Calculations on LaBS₃ (C2/m, No. 12) with r2SCAN yield an atomic volume of 20 Å³/atom.